Relaxed structures from a DFT study of these cases:
- MoO2Cl2 adsorbed on a full inhibitor layer of (dimethylamino)trimethylsilane (bound by SiMe3(NMe2) → SiC5H14N* + ½ H2; 2.0 per nm²) on bare Rh(111)
- the reaction MoO2Cl2 → MoO2Cl* + Cl* at a full inhibitor layer of (dimethylamino)trimethylsilane (bound by SiMe3(NMe2) → SiC5H14N* + ½ H2; 2.0 per nm²) on bare Rh(111)
- the reaction MoO2Cl2 → MoOCl2* + O* at a full inhibitor layer of (dimethylamino)trimethylsilane (bound by SiMe3(NMe2) → SiC5H14N* + ½ H2; 2.0 per nm²) on bare Rh(111)
- MoO2Cl2 adsorbed on a full inhibitor layer of (dimethylamino)trimethylsilane (bound by SiMe3(NMe2) → SiC5H14N* + ½ H2; 2.0 per nm²), less one molecule per cell, on bare Rh(111)
- the reaction MoO2Cl2 → MoO2Cl* + Cl* at a full inhibitor layer of (dimethylamino)trimethylsilane (bound by SiMe3(NMe2) → SiC5H14N* + ½ H2; 2.0 per nm²), less one molecule per cell, on bare Rh(111)

They can include metastable forms and reference structures, such as a clean host or a free molecule. Learned potentials proposed many of the starting structures, and made any amorphous part.

A slab (C10Cl2H28MoN2O2Rh64Si2, net moment 6.1 μB), relaxed in r2SCAN+rVV10 with the first 32 atoms held:
111
Lattice="10.7142 0 0 -5.3571 9.2788 0 0 0 25" pbc="T T F"
Rh 0 1.546 6
Rh 2.679 1.546 6
Rh 5.357 1.546 6
Rh 8.036 1.546 6
Rh -1.339 3.866 6
Rh 1.339 3.866 6
Rh 4.018 3.866 6
Rh 6.696 3.866 6
Rh -2.679 6.186 6
Rh 0 6.186 6
Rh 2.679 6.186 6
Rh 5.357 6.186 6
Rh -4.018 8.506 6
Rh -1.339 8.506 6
Rh 1.339 8.506 6
Rh 4.018 8.506 6
Rh 1.339 0.773 8.187
Rh 4.018 0.773 8.187
Rh 6.696 0.773 8.187
Rh 9.375 0.773 8.187
Rh 0 3.093 8.187
Rh 2.679 3.093 8.187
Rh 5.357 3.093 8.187
Rh 8.036 3.093 8.187
Rh -1.339 5.413 8.187
Rh 1.339 5.413 8.187
Rh 4.018 5.413 8.187
Rh 6.696 5.413 8.187
Rh -2.679 7.732 8.187
Rh 0 7.732 8.187
Rh 2.679 7.732 8.187
Rh 5.357 7.732 8.187
Rh 10.703 0.006 10.317
Rh 1.336 2.323 10.314
Rh 6.69 2.317 10.326
Rh 9.357 2.319 10.345
Rh 2.673 4.643 10.333
Rh 5.369 4.641 10.326
Rh 4.009 6.969 10.334
Rh -2.678 9.272 10.322
Rh 4.024 2.339 10.367
Rh -2.668 4.629 10.398
Rh -0.019 4.636 10.357
Rh -1.351 6.949 10.362
Rh 1.345 6.962 10.396
Rh 6.693 6.954 10.373
Rh -0.002 9.274 10.367
Rh 2.655 9.264 10.371
Rh 2.676 1.553 12.448
Rh 0.006 1.543 12.49
Rh 7.994 1.546 12.455
Rh 1.322 3.85 12.463
Rh 3.996 3.863 12.513
Rh 6.689 3.853 12.474
Rh -0.02 6.168 12.482
Rh 2.665 6.183 12.518
Rh -4.036 8.535 12.503
Rh -1.368 8.511 12.469
Rh 4 8.517 12.485
Rh 5.327 1.554 12.579
Rh -2.67 6.173 12.595
Rh 5.348 6.212 12.585
Rh -1.29 3.805 12.714
Rh 1.287 8.504 12.706
C 0.089 0.549 14.281
H 1.025 0.009 14.548
H 4.624 9.131 14.514
C 5.122 1.835 14.616
Cl 3.458 5.12 14.624
O -3.068 6.202 14.621
H 7.968 1.907 14.669
H 4.142 2.269 14.842
H -0.394 6.825 14.761
H -2.185 8.377 14.78
H 5.842 2.578 14.948
H 2.229 2.867 14.901
H 7.503 3.601 14.899
Mo 5.888 6.089 14.926
N 1.052 8.363 14.914
N -1.152 3.263 14.959
H 1.296 6.279 14.955
H 3.07 7.773 15.084
C 8.193 2.826 15.23
C 0.56 7.021 15.258
H 8.124 0.204 15.421
Si 0.01 1.956 15.498
C 2.382 8.479 15.545
Si 5.221 0.297 15.608
H 0.101 4.8 15.624
H -1.631 5.212 15.606
C -1.792 8.738 15.739
C 1.678 2.684 15.825
C -0.899 4.438 15.819
O 5.391 7.483 15.751
H 2.844 0.184 16.121
H 8.017 2.654 16.298
H 0.406 6.927 16.344
H 2.253 1.976 16.425
H 1.65 3.614 16.391
H -1.794 7.886 16.42
H 2.328 8.25 16.616
Cl 5.815 4.538 16.694
H -0.982 4.163 16.88
H 9.153 0.859 17.18
C -0.572 1.312 17.163
H 0.137 0.529 17.448
C 5.759 0.668 17.366
H 6.719 1.181 17.437
H 5.01 1.338 17.799
H -0.536 2.086 17.934
H 0.444 9.053 17.994

A slab (C10Cl2H28MoN2O2Rh64Si2, net moment 6 μB), relaxed in r2SCAN+rVV10 with the first 32 atoms held:
111
Lattice="10.7142 0 0 -5.3571 9.2788 0 0 0 25" pbc="T T F"
Rh 0 1.546 6
Rh 2.679 1.546 6
Rh 5.357 1.546 6
Rh 8.036 1.546 6
Rh -1.339 3.866 6
Rh 1.339 3.866 6
Rh 4.018 3.866 6
Rh 6.696 3.866 6
Rh -2.679 6.186 6
Rh 0 6.186 6
Rh 2.679 6.186 6
Rh 5.357 6.186 6
Rh -4.018 8.506 6
Rh -1.339 8.506 6
Rh 1.339 8.506 6
Rh 4.018 8.506 6
Rh 1.339 0.773 8.187
Rh 4.018 0.773 8.187
Rh 6.696 0.773 8.187
Rh 9.375 0.773 8.187
Rh 0 3.093 8.187
Rh 2.679 3.093 8.187
Rh 5.357 3.093 8.187
Rh 8.036 3.093 8.187
Rh -1.339 5.413 8.187
Rh 1.339 5.413 8.187
Rh 4.018 5.413 8.187
Rh 6.696 5.413 8.187
Rh -2.679 7.732 8.187
Rh 0 7.732 8.187
Rh 2.679 7.732 8.187
Rh 5.357 7.732 8.187
Rh 5.353 0.005 10.35
Rh 1.347 2.32 10.32
Rh 6.685 2.321 10.325
Rh -0.005 4.637 10.336
Rh 5.374 4.644 10.326
Rh 1.338 6.965 10.342
Rh 4.018 6.969 10.311
Rh -0.005 0.016 10.371
Rh 2.665 0 10.356
Rh 4.024 2.343 10.377
Rh 9.363 2.325 10.363
Rh -2.67 4.638 10.366
Rh 2.681 4.63 10.369
Rh -1.356 6.955 10.353
Rh 6.693 6.957 10.35
Rh 2.664 9.274 10.364
Rh 0.004 1.542 12.5
Rh 2.719 1.549 12.472
Rh 8.014 1.547 12.532
Rh 1.381 3.88 12.514
Rh 6.735 3.868 12.468
Rh 0.005 6.2 12.467
Rh 2.679 6.195 12.457
Rh 5.322 6.187 12.491
Rh -1.351 8.513 12.465
Rh 3.994 8.511 12.472
Rh 5.374 1.545 12.565
Rh -1.297 3.85 12.648
Rh 4.054 3.905 12.593
Rh -2.615 6.148 12.584
Rh 1.314 8.441 12.635
Rh -4.02 8.556 12.576
C -0.059 3.202 14.185
C 6.551 1.784 14.3
H 0.16 2.062 14.27
H 1.003 3.693 14.272
H 7.67 1.537 14.402
O -4.323 8.519 14.616
H 6.444 2.805 14.685
O -2.869 6.098 14.694
Mo 6.212 6.744 14.677
H -1.907 9.19 14.733
H 0.708 6.163 14.775
N 1.17 8.225 14.817
Cl 4.567 4.576 14.874
H -0.718 7.224 14.936
H 2.872 6.988 14.971
H 3.231 8.724 15.035
C 0.323 7.089 15.23
Si 5.821 0.507 15.441
C 2.523 7.955 15.352
C 3.965 0.425 15.554
H 3.589 1.455 15.552
H 9.199 1.131 16.089
Si -0.266 3.271 16.148
H 0.201 0.83 16.255
H 7.712 2.997 16.27
H 0.37 6.968 16.317
H 2.173 3.096 16.364
H 2.517 7.903 16.447
H 1.727 4.785 16.471
H -1.706 9.228 16.489
C -0.609 1.49 16.579
H 7.202 4.641 16.661
C 1.421 3.779 16.767
C 7.883 3.833 16.944
N -1.449 4.259 16.886
Cl 5.411 6.888 16.894
C 6.366 0.706 17.224
H -1.722 6.311 17.308
H 7.438 0.826 17.377
H 5.868 1.59 17.634
H -0.743 1.374 17.658
C -1.214 5.424 17.711
H -0.149 5.632 17.801
H 0.672 9.127 17.814
H 1.466 3.715 17.857
H 7.613 3.512 17.961
H -1.605 5.254 18.723

A slab (C10Cl2H28MoN2O2Rh64Si2, net moment 6.3 μB), relaxed in r2SCAN+rVV10 with the first 32 atoms held:
111
Lattice="10.7142 0 0 -5.3571 9.2788 0 0 0 25" pbc="T T F"
Rh 0 1.546 6
Rh 2.679 1.546 6
Rh 5.357 1.546 6
Rh 8.036 1.546 6
Rh -1.339 3.866 6
Rh 1.339 3.866 6
Rh 4.018 3.866 6
Rh 6.696 3.866 6
Rh -2.679 6.186 6
Rh 0 6.186 6
Rh 2.679 6.186 6
Rh 5.357 6.186 6
Rh -4.018 8.506 6
Rh -1.339 8.506 6
Rh 1.339 8.506 6
Rh 4.018 8.506 6
Rh 1.339 0.773 8.187
Rh 4.018 0.773 8.187
Rh 6.696 0.773 8.187
Rh 9.375 0.773 8.187
Rh 0 3.093 8.187
Rh 2.679 3.093 8.187
Rh 5.357 3.093 8.187
Rh 8.036 3.093 8.187
Rh -1.339 5.413 8.187
Rh 1.339 5.413 8.187
Rh 4.018 5.413 8.187
Rh 6.696 5.413 8.187
Rh -2.679 7.732 8.187
Rh 0 7.732 8.187
Rh 2.679 7.732 8.187
Rh 5.357 7.732 8.187
Rh 2.679 0.001 10.314
Rh 1.337 2.317 10.335
Rh 6.682 2.316 10.337
Rh 2.68 4.631 10.35
Rh -1.343 6.96 10.327
Rh 1.336 6.967 10.348
Rh 4.016 6.953 10.334
Rh 6.687 6.952 10.331
Rh 2.666 9.277 10.338
Rh 0 -0.001 10.355
Rh 4.023 2.326 10.385
Rh 9.371 2.318 10.36
Rh -2.672 4.634 10.394
Rh -0.014 4.628 10.356
Rh 5.36 4.645 10.363
Rh -0.008 9.273 10.398
Rh 8.019 1.549 12.447
Rh 2.671 1.57 12.47
Rh 6.7 3.849 12.483
Rh 1.326 3.865 12.48
Rh -2.687 6.144 12.5
Rh 0 6.161 12.462
Rh 2.66 6.184 12.47
Rh -4.072 8.505 12.458
Rh -1.325 8.506 12.495
Rh 3.992 8.505 12.467
Rh 0.006 1.526 12.576
Rh 5.357 1.515 12.629
Rh 3.999 3.853 12.564
Rh 1.334 8.5 12.636
Rh -1.307 3.841 12.696
Rh 5.328 6.223 12.687
Cl -2.766 7.854 14.319
C 0.422 1.185 14.585
H 7.262 3.534 14.638
O 4.121 4.097 14.642
H 8.473 0.512 14.715
H 1.507 1.068 14.732
C 4.976 1.404 14.684
H 2.213 6.393 14.748
H 3.625 8.113 14.665
H 3.884 1.435 14.823
H 0.461 6.631 14.811
N 1.552 8.392 14.834
H -0.02 0.244 14.922
H 8.045 1.989 14.919
N -1.361 3.639 14.91
H 1.728 4.272 14.945
Mo 5.039 5.572 14.933
H 5.333 2.374 15.037
H -2.049 5.619 15.139
C 2.92 8.816 15.137
C 8.053 3.033 15.199
C 1.409 6.986 15.208
H -0.338 5.35 15.539
Si -0.018 2.633 15.627
C -1.334 4.946 15.594
O 6.547 5.232 15.62
Si 5.684 0.107 15.785
C 1.466 3.719 15.853
H 2.331 3.089 16.075
H -1.231 7.377 16.168
H 3.137 8.813 16.206
H 7.806 3.146 16.258
H 1.46 6.828 16.292
H -1.612 4.829 16.649
H 1.357 4.431 16.674
C -0.863 8.252 16.688
Cl 4.202 6.595 16.852
H -1.737 8.847 16.972
H 7.324 1.564 17.115
C 6.543 0.834 17.287
H 9.419 1.282 17.331
C -0.558 2.084 17.338
H -0.381 7.923 17.612
H 0.332 1.695 17.842
H 6.954 0.038 17.914
H 5.759 1.325 17.874
H -0.945 2.9 17.953

A slab (C10Cl2H28MoN2O2Rh64Si2, net moment 6.3 μB), relaxed in r2SCAN+rVV10 with the first 32 atoms held:
111
Lattice="10.7142 0 0 -5.3571 9.2788 0 0 0 25" pbc="T T F"
Rh 0 1.546 6
Rh 2.679 1.546 6
Rh 5.357 1.546 6
Rh 8.036 1.546 6
Rh -1.339 3.866 6
Rh 1.339 3.866 6
Rh 4.018 3.866 6
Rh 6.696 3.866 6
Rh -2.679 6.186 6
Rh 0 6.186 6
Rh 2.679 6.186 6
Rh 5.357 6.186 6
Rh -4.018 8.506 6
Rh -1.339 8.506 6
Rh 1.339 8.506 6
Rh 4.018 8.506 6
Rh 1.339 0.773 8.187
Rh 4.018 0.773 8.187
Rh 6.696 0.773 8.187
Rh 9.375 0.773 8.187
Rh 0 3.093 8.187
Rh 2.679 3.093 8.187
Rh 5.357 3.093 8.187
Rh 8.036 3.093 8.187
Rh -1.339 5.413 8.187
Rh 1.339 5.413 8.187
Rh 4.018 5.413 8.187
Rh 6.696 5.413 8.187
Rh -2.679 7.732 8.187
Rh 0 7.732 8.187
Rh 2.679 7.732 8.187
Rh 5.357 7.732 8.187
Rh 2.681 0.011 10.334
Rh 1.326 2.31 10.32
Rh 9.367 2.308 10.346
Rh 0 4.638 10.338
Rh 2.676 4.636 10.342
Rh 5.352 4.641 10.346
Rh -1.346 6.965 10.326
Rh 1.346 6.969 10.337
Rh 4.014 6.961 10.319
Rh 6.686 6.961 10.325
Rh 0.009 0.002 10.379
Rh 4.031 2.326 10.385
Rh 6.684 2.319 10.372
Rh 8.025 4.641 10.371
Rh -0.001 9.273 10.397
Rh 2.667 9.275 10.358
Rh 2.667 6.194 12.446
Rh 8.053 1.527 12.5
Rh 2.664 1.561 12.492
Rh -1.345 3.868 12.478
Rh 1.306 3.877 12.502
Rh 3.974 3.855 12.533
Rh -2.675 6.151 12.498
Rh 0.007 6.175 12.462
Rh -4.062 8.512 12.507
Rh -1.328 8.495 12.482
Rh 4.019 8.531 12.488
Rh 5.353 1.495 12.6
Rh 6.741 3.81 12.553
Rh 5.329 6.244 12.563
Rh 0.006 1.579 12.674
Rh 1.358 8.467 12.665
C 1.2 2.38 14.213
H 2.255 1.932 14.321
H 1.402 3.528 14.311
Cl -2.752 7.707 14.387
C 4.981 1.24 14.632
O 6.705 3.91 14.635
O 3.844 4.178 14.645
Mo 5.371 5.065 14.606
H 0.755 6.182 14.686
H 4.068 0.655 14.8
H -0.787 4.273 14.83
N 1.453 8.173 14.84
H 8.426 1.696 14.901
H 2.995 6.749 14.904
H 3.562 8.439 14.867
H 4.78 2.246 15.01
H -0.49 7.374 15.155
C 0.551 7.092 15.276
C 2.8 7.764 15.268
Si 6.332 0.478 15.609
H 5.328 9.162 15.64
C 7.878 1.458 15.825
H -2.156 4.204 15.937
C -1.065 4.277 15.893
Si 0.84 2.164 16.082
H 7.605 2.411 16.274
H -0.789 5.256 16.308
H 0.738 6.847 16.328
H 2.883 7.747 16.363
C 0.511 0.37 16.453
H 8.571 0.952 16.497
Cl 5.51 6.301 16.536
N -0.429 3.2 16.603
H -3.906 9.109 16.579
H 3.25 1.984 16.738
H 2.699 3.659 16.828
C 2.406 2.623 17.007
C 5.701 0.086 17.336
H -0.606 8.826 17.33
H -0.064 0.24 17.374
H 5.536 1.034 17.858
H 1.06 8.791 17.931
C -0.775 3.195 18.01
H 2.229 2.499 18.08
H 8.852 3.117 18.145
H -0.316 2.35 18.528
H -0.445 4.115 18.515

A slab (C10H28N2Rh64Si2, net moment 3.2 μB), relaxed in r2SCAN+rVV10 with the first 32 atoms held:
106
Lattice="10.7142 0 0 -5.3571 9.2788 0 0 0 25" pbc="T T F"
Rh 0 1.546 6
Rh 2.679 1.546 6
Rh 5.357 1.546 6
Rh 8.036 1.546 6
Rh -1.339 3.866 6
Rh 1.339 3.866 6
Rh 4.018 3.866 6
Rh 6.696 3.866 6
Rh -2.679 6.186 6
Rh 0 6.186 6
Rh 2.679 6.186 6
Rh 5.357 6.186 6
Rh -4.018 8.506 6
Rh -1.339 8.506 6
Rh 1.339 8.506 6
Rh 4.018 8.506 6
Rh 1.339 0.773 8.187
Rh 4.018 0.773 8.187
Rh 6.696 0.773 8.187
Rh 9.375 0.773 8.187
Rh 0 3.093 8.187
Rh 2.679 3.093 8.187
Rh 5.357 3.093 8.187
Rh 8.036 3.093 8.187
Rh -1.339 5.413 8.187
Rh 1.339 5.413 8.187
Rh 4.018 5.413 8.187
Rh 6.696 5.413 8.187
Rh -2.679 7.732 8.187
Rh 0 7.732 8.187
Rh 2.679 7.732 8.187
Rh 5.357 7.732 8.187
Rh 2.682 0.012 10.34
Rh 1.32 2.316 10.325
Rh 0.006 4.641 10.349
Rh 5.351 4.639 10.332
Rh 8.034 4.629 10.336
Rh -1.341 6.967 10.333
Rh 4.01 6.971 10.338
Rh 6.688 6.97 10.334
Rh 5.362 0.007 10.37
Rh 10.7 0.015 10.359
Rh 4.022 2.313 10.355
Rh 6.69 2.311 10.359
Rh 9.368 2.31 10.359
Rh 2.67 4.642 10.353
Rh 1.335 6.976 10.354
Rh 2.658 9.277 10.374
Rh 2.664 1.547 12.496
Rh 8.043 1.55 12.509
Rh -1.375 3.889 12.492
Rh 1.326 3.888 12.53
Rh 4.039 3.897 12.478
Rh 6.689 3.878 12.491
Rh -2.703 6.18 12.49
Rh -0.023 6.18 12.473
Rh 2.687 6.189 12.486
Rh 5.358 6.191 12.492
Rh -4.027 8.484 12.491
Rh -1.372 8.492 12.469
Rh 4.025 8.516 12.495
Rh 5.338 1.552 12.603
Rh 0.014 1.575 12.66
Rh 1.319 8.48 12.671
C 1.256 2.319 14.201
H 2.341 1.926 14.285
H 1.402 3.463 14.358
C 5.002 1.507 14.649
H 8.585 1.369 14.663
H 0.032 6.458 14.719
H 4.047 1.004 14.839
H -0.94 7.935 14.926
N 1.164 8.248 14.858
H 4.906 2.539 15.014
H 2.411 6.543 14.966
H -0.521 4.23 15.126
H 3.26 8.092 15.099
C -0.012 7.438 15.225
C 2.357 7.557 15.388
H 5.138 9.007 15.444
Si 6.33 0.637 15.56
C 7.973 1.466 15.577
H 7.836 2.536 15.75
H -3.877 8.76 15.799
Si 0.919 1.853 16.01
C 0.584 0.023 16.121
C -0.673 4.145 16.207
H -0.032 7.253 16.306
H 8.587 1.075 16.388
H -1.733 4.367 16.395
H 2.308 7.475 16.484
N -0.338 2.824 16.676
H -0.082 4.932 16.705
H 3.317 1.566 16.761
H 2.802 3.25 16.85
C 2.476 2.216 17
H -5.014 8.967 17.134
C 5.862 0.428 17.375
H -0.453 9.208 17.533
H 5.776 1.427 17.812
H 1.271 9.173 17.946
H 2.257 2.096 18.066
C -0.723 2.61 18.053
H 8.904 2.72 18.172
H -0.458 1.602 18.381
H -0.243 3.322 18.742

A slab (C10Cl2H28MoN2O2Rh64Si2, net moment 7 μB), relaxed in r2SCAN+rVV10 with the first 32 atoms held:
111
Lattice="10.7142 0 0 -5.3571 9.2788 0 0 0 25" pbc="T T F"
Rh 0 1.546 6
Rh 2.679 1.546 6
Rh 5.357 1.546 6
Rh 8.036 1.546 6
Rh -1.339 3.866 6
Rh 1.339 3.866 6
Rh 4.018 3.866 6
Rh 6.696 3.866 6
Rh -2.679 6.186 6
Rh 0 6.186 6
Rh 2.679 6.186 6
Rh 5.357 6.186 6
Rh -4.018 8.506 6
Rh -1.339 8.506 6
Rh 1.339 8.506 6
Rh 4.018 8.506 6
Rh 1.339 0.773 8.187
Rh 4.018 0.773 8.187
Rh 6.696 0.773 8.187
Rh 9.375 0.773 8.187
Rh 0 3.093 8.187
Rh 2.679 3.093 8.187
Rh 5.357 3.093 8.187
Rh 8.036 3.093 8.187
Rh -1.339 5.413 8.187
Rh 1.339 5.413 8.187
Rh 4.018 5.413 8.187
Rh 6.696 5.413 8.187
Rh -2.679 7.732 8.187
Rh 0 7.732 8.187
Rh 2.679 7.732 8.187
Rh 5.357 7.732 8.187
Rh 10.705 0.01 10.341
Rh 1.333 2.329 10.338
Rh 6.698 2.323 10.34
Rh 2.682 4.643 10.283
Rh 5.364 4.645 10.339
Rh -4.02 6.965 10.343
Rh -1.337 6.958 10.346
Rh 4.016 6.962 10.341
Rh -2.678 9.278 10.331
Rh 2.672 9.276 10.343
Rh 5.361 0.007 10.377
Rh -1.34 2.33 10.366
Rh 4.015 2.315 10.372
Rh -2.665 4.63 10.407
Rh 0.001 4.643 10.354
Rh 1.344 6.979 10.378
Rh 2.659 1.523 12.514
Rh 8.051 1.573 12.461
Rh 1.35 3.896 12.493
Rh 4.024 3.868 12.517
Rh 6.696 3.868 12.508
Rh -2.634 6.182 12.548
Rh -0.026 6.212 12.469
Rh 2.669 6.226 12.545
Rh -4.04 8.486 12.495
Rh -1.344 8.514 12.483
Rh 3.998 8.5 12.479
Rh 0.022 1.553 12.562
Rh 5.342 1.573 12.569
Rh 5.318 6.187 12.588
Rh -1.272 3.833 12.703
Rh 1.322 8.524 12.68
O 2.683 4.661 13.756
C 1.076 1.405 14.356
H 2.184 1.681 14.386
H 8.015 1.249 14.571
C 5.312 1.968 14.598
O -2.933 6.305 14.628
H 1.024 0.381 14.743
Mo 6.053 6.399 14.735
H 3.618 9.011 14.668
H 6.101 2.688 14.839
H -1.739 8.292 14.754
H 4.373 2.461 14.876
H 0.703 5.211 14.88
H -0.943 5.899 14.883
N 1.523 8.766 14.883
N -0.829 3.784 15.016
C 8.101 0.267 15.064
H 7.794 4.09 15.122
H 2.433 6.863 15.127
C -0.296 5.128 15.3
Si 5.501 0.447 15.6
C 1.721 7.514 15.642
Si 0.43 2.595 15.66
C 8.585 3.641 15.714
H 2.492 4.071 15.728
H 0.773 7.009 15.745
C -1.393 8.698 15.714
H 8.347 2.599 15.877
H 3.156 0.059 16.085
H 8.286 0.429 16.13
Cl 5.172 4.833 16.175
Cl 5.452 8.026 16.272
C 1.896 3.477 16.414
H -0.236 5.294 16.387
H -1.304 7.858 16.407
H 2.12 7.735 16.639
H -2.104 4.142 16.688
H 2.544 2.687 16.813
H 9.587 1.138 17.132
C -0.281 1.81 17.208
H 1.606 4.102 17.263
C 5.976 0.892 17.363
H 6.798 1.608 17.426
H 0.531 1.25 17.678
H 5.107 1.377 17.818
H -0.55 2.622 17.89
H 6.223 0.026 17.983

A slab (C10Cl2H28MoN2O2Rh64Si2, net moment 6.1 μB), relaxed in r2SCAN+rVV10 with the first 32 atoms held:
111
Lattice="10.7142 0 0 -5.3571 9.2788 0 0 0 25" pbc="T T F"
Rh 0 1.546 6
Rh 2.679 1.546 6
Rh 5.357 1.546 6
Rh 8.036 1.546 6
Rh -1.339 3.866 6
Rh 1.339 3.866 6
Rh 4.018 3.866 6
Rh 6.696 3.866 6
Rh -2.679 6.186 6
Rh 0 6.186 6
Rh 2.679 6.186 6
Rh 5.357 6.186 6
Rh -4.018 8.506 6
Rh -1.339 8.506 6
Rh 1.339 8.506 6
Rh 4.018 8.506 6
Rh 1.339 0.773 8.187
Rh 4.018 0.773 8.187
Rh 6.696 0.773 8.187
Rh 9.375 0.773 8.187
Rh 0 3.093 8.187
Rh 2.679 3.093 8.187
Rh 5.357 3.093 8.187
Rh 8.036 3.093 8.187
Rh -1.339 5.413 8.187
Rh 1.339 5.413 8.187
Rh 4.018 5.413 8.187
Rh 6.696 5.413 8.187
Rh -2.679 7.732 8.187
Rh 0 7.732 8.187
Rh 2.679 7.732 8.187
Rh 5.357 7.732 8.187
Rh 6.678 2.32 10.316
Rh 0.012 4.635 10.349
Rh 2.672 4.634 10.317
Rh 5.356 4.641 10.33
Rh -1.335 6.961 10.331
Rh 4.014 6.959 10.338
Rh 6.689 6.97 10.336
Rh -2.674 9.277 10.327
Rh 5.362 0.001 10.36
Rh 10.698 0.008 10.353
Rh 1.345 2.335 10.36
Rh 4.013 2.327 10.358
Rh 9.372 2.311 10.352
Rh -2.682 4.647 10.36
Rh 1.347 6.962 10.365
Rh 2.673 9.273 10.362
Rh 0.005 1.537 12.532
Rh 2.697 1.494 12.484
Rh 8.021 1.558 12.511
Rh -1.327 3.861 12.478
Rh 4.031 3.859 12.545
Rh 6.684 3.866 12.482
Rh -0.005 6.189 12.471
Rh 2.685 6.187 12.527
Rh 5.354 6.179 12.538
Rh -1.34 8.51 12.466
Rh 4.007 8.499 12.489
Rh 5.362 1.555 12.571
Rh -2.602 6.16 12.556
Rh -4.031 8.54 12.566
Rh 1.33 8.466 12.651
Rh 1.296 3.807 12.839
O 2.794 4.719 13.815
C 6.543 1.976 14.257
H 7.668 1.747 14.359
H 0.038 1.923 14.516
C 0.941 2.605 14.539
Mo 6.492 6.888 14.522
H -1.76 3.769 14.592
H 1.809 1.934 14.679
H 6.434 3.001 14.655
O -2.558 6.359 14.656
H 3.535 0.142 14.866
H 0.917 6.336 14.927
H 3.104 7.342 14.943
N 1.285 8.419 14.86
H -0.545 7.335 15.026
H 3.291 9.1 15.076
C 0.496 7.261 15.333
C 2.668 8.252 15.365
Si 5.921 0.7 15.467
C 4.088 0.55 15.718
C -1.811 3.749 15.705
H 3.701 1.558 15.901
Cl -4.711 8.7 15.872
H 8.807 2.688 15.992
H 7.979 4.261 15.978
Cl 5.347 5.451 15.961
H 2.463 5.308 16.147
Si 0.784 3.436 16.244
N -0.664 4.4 16.281
H 0.54 7.194 16.428
H 2.678 8.159 16.458
H -1.497 9.22 16.598
H 3.161 3.802 16.678
C 2.269 4.428 16.752
C 6.615 1.059 17.171
H 7.699 1.166 17.201
H -1.692 5.938 17.276
H -0.276 1.499 17.468
H 6.182 2.002 17.519
C -0.986 5.13 17.498
H 1.475 1.457 17.632
C 0.612 2.123 17.577
H 2.175 4.724 17.801
H 6.328 0.285 17.889
H -0.083 5.574 17.923
H -1.438 4.491 18.272
H 0.536 2.647 18.536

A slab (C10H28N2Rh64Si2, net moment 3.6 μB), relaxed in r2SCAN+rVV10 with the first 32 atoms held:
106
Lattice="10.7142 0 0 -5.3571 9.2788 0 0 0 25" pbc="T T F"
Rh 0 1.546 6
Rh 2.679 1.546 6
Rh 5.357 1.546 6
Rh 8.036 1.546 6
Rh -1.339 3.866 6
Rh 1.339 3.866 6
Rh 4.018 3.866 6
Rh 6.696 3.866 6
Rh -2.679 6.186 6
Rh 0 6.186 6
Rh 2.679 6.186 6
Rh 5.357 6.186 6
Rh -4.018 8.506 6
Rh -1.339 8.506 6
Rh 1.339 8.506 6
Rh 4.018 8.506 6
Rh 1.339 0.773 8.187
Rh 4.018 0.773 8.187
Rh 6.696 0.773 8.187
Rh 9.375 0.773 8.187
Rh 0 3.093 8.187
Rh 2.679 3.093 8.187
Rh 5.357 3.093 8.187
Rh 8.036 3.093 8.187
Rh -1.339 5.413 8.187
Rh 1.339 5.413 8.187
Rh 4.018 5.413 8.187
Rh 6.696 5.413 8.187
Rh -2.679 7.732 8.187
Rh 0 7.732 8.187
Rh 2.679 7.732 8.187
Rh 5.357 7.732 8.187
Rh 2.687 0.01 10.347
Rh 1.337 2.333 10.328
Rh 6.681 2.315 10.334
Rh 0.005 4.64 10.343
Rh 2.67 4.633 10.346
Rh 5.35 4.64 10.331
Rh 8.034 4.638 10.335
Rh -4.021 6.967 10.33
Rh -1.336 6.967 10.344
Rh 4.008 6.963 10.334
Rh 5.367 0.001 10.376
Rh 8.024 0.002 10.363
Rh 10.704 0.008 10.352
Rh 4.019 2.307 10.361
Rh 9.371 2.307 10.362
Rh 1.338 6.973 10.356
Rh -0.011 1.538 12.529
Rh 2.687 1.545 12.529
Rh 8.021 1.577 12.524
Rh -1.36 3.898 12.476
Rh 4.024 3.886 12.48
Rh 6.682 3.91 12.486
Rh -2.686 6.199 12.495
Rh -0.004 6.171 12.486
Rh 2.676 6.155 12.479
Rh 5.359 6.19 12.489
Rh -4.017 8.478 12.485
Rh -1.351 8.495 12.497
Rh 4.033 8.491 12.483
Rh 5.372 1.564 12.592
Rh 1.329 3.85 12.627
Rh 1.357 8.455 12.649
C 1.26 2.454 14.197
C 6.521 1.914 14.323
H 0.349 1.748 14.357
H 2.157 1.756 14.371
H 7.665 1.8 14.386
H 6.354 2.923 14.736
H -1.268 3.562 14.719
H 3.454 7.498 14.82
N 1.524 8.365 14.862
H -1.626 8.955 14.899
H 1.439 6.261 14.955
H 3.453 9.265 14.995
H -0.135 7.049 15.069
C 2.941 8.346 15.292
H 3.109 4.851 15.43
C 0.911 7.121 15.371
Si 6.028 0.554 15.486
H -1.944 4.912 15.635
C 4.229 0.161 15.747
C -1.333 4.005 15.725
H 3.705 1.101 15.931
Si 1.304 3.221 15.923
H 3.759 3.346 16.047
C 2.948 4.07 16.177
N -0.013 4.316 16.228
H -1.882 3.291 16.365
H 3.013 8.23 16.382
H 0.981 7.079 16.466
H -1.253 8.811 16.635
H 1.765 0.936 16.913
H 0.083 1.422 17.098
C 1.116 1.786 17.13
C 6.689 0.939 17.204
H 7.738 1.241 17.203
H 3.053 4.504 17.174
H 6.109 1.77 17.619
C -0.096 4.856 17.575
H -0.712 5.763 17.58
H 6.576 0.094 17.89
H 0.895 5.123 17.95
H 1.315 2.105 18.158
H -0.55 4.148 18.288
